With HSE06, we obtain for a (100) slab of KCsS (space group No. 129) (12.6 Å film) an IP of 3.47 eV.